Computed values

With r2SCAN+U, we obtain for K₂Co₃F₈ in C2/m a mean K Bader volume of 19.8 Å3, a mean Co Bader volume of 9.6 Å3 and a mean F Bader volume of 15.3 Å3.